Formula  Symmetry  Theory  Transverse speed of sound in a polycrystal [km/s]  Elastic Debye temperature [K]
LiAgIn2SeS3  P1  MACE-MPA-0+D3(BJ) (machine-learned potential)  1.776  206.3
ZnIn3PTe3Se  P1, No. 1  PET-MAD-S 1.6 (machine-learned potential)  1.933  203.9
Sc2YN3  Immm, No. 71  r2SCAN  5.490  776.0
CsRb3AuBr3  Amm2  PBEsol  1.221  117.0
BaCaGeBi  Pmmm, No. 47  PBEsol  1.827  194.3
KNa3Cu2As2  Pm  PET-OMat-S (machine-learned potential)  2.008  233.6
Sc2Mn2NiRh3  Fmmm, No. 69  SevenNet-0 (machine-learned potential)  2.007  271.8
Ti4CuAgAl6  C2/m  HSE06  4.131  545.0